- Ba7Sr8NbO16 in R-3m: r²SCAN volume 18.4 Å³ per atom
- platinum, (111) surface plane: r²SCAN work function 5.75 eV; vs experimental value: work function = 5.9 eV ((111) face, clean surface)
- Na2CaSnS4 in I-4: HSE06 calculated least direct gap 3.67 eV, calculated band gap with spin-orbit coupling 3.61 eV
- Ba2Bi2O5 in P21/m, (100) surface plane: r²SCAN surface energy 0.15 J/m²
- Bi3Cu4ScW8O32 in P-1: HSE06 calculated band gap 2.46 eV
- Y16Zn7CrS32 in P-43m, (100) surface plane: r²SCAN surface energy 0.58 J/m²
- Sc2Mn3Co in Cmcm, (112) surface plane: r²SCAN surface energy 1.79 J/m²
- Ti8N5 in P-4m2, isolated Cu solute atom: r²SCAN heat of solution of Cu 1.89 eV, heat of solution of Cu at saturation 1.91 eV, change of volume by one atom of Cu -1.0 Å³, excess of the heat at saturation over that from the element 0.02 eV